Formula	Symmetry	Case	Theory	Remark	Result
ZrTaSeTe3	P3m1	-0.5% biaxial strain in the (0001) plane	r²SCAN+D3(BJ)	-	lowest optical phonon at the zone centre (negative if imaginary) 23.78 cm⁻¹
AlCu2Ti	Fm-3m	+0.8% biaxial strain in the (001) plane	PET-OMat-S (machine-learned potential)	-	lowest optical phonon at the zone centre (negative if imaginary) 138.9 cm⁻¹
PtSn2Zr2S10	P-3m1	-	vdW-DF-cx	-	mean electron effective mass 0.55 m_e
AgPd	Fd-3m	-	GGA-PBEsol	-	energy relative to the CuPt type structure 1.03 meV/atom
TaHf3N	Pm-3m	-	MACE-MPA-0 (machine-learned potential)	-	lowest optical phonon at the zone centre (negative if imaginary) 70.70 cm⁻¹
PtSrSeO6	P312	-	MACE-MPA-0 (machine-learned potential)	-	lowest optical phonon at the zone centre (negative if imaginary) 109.6 cm⁻¹
YHSe2	Pmn21	-	vdW-DF3-opt1	-	mean electron effective mass 0.86 m_e
Ra2MgCaSe4	P2/m	-	GGA-PBEsol	-	lowest optical phonon at the zone centre (negative if imaginary) 41.79 cm⁻¹; mean electronic relative permittivity 6.219; long-wavelength refractive index (mean over directions) 2.494
HfZnN2	I-42d	-	LDA	-	mean electronic relative permittivity 6.830; long-wavelength refractive index (mean over directions) 2.613; birefringence (extraordinary less ordinary index) 0.059
ordered In0.8Ga0.2P	R3m	-	rVV10	doubtful: it includes the strain energy of another functional's geometry	formation energy -0.22 eV/atom
LaYV2O8	I-4	-3% biaxial strain in the (100) plane, other dimensions held	HISS	-	calculated band gap 5.11 eV
V2Rb2Br5Cl	Amm2	-	HSE06	not the ground state	volume 31.4 Å³/atom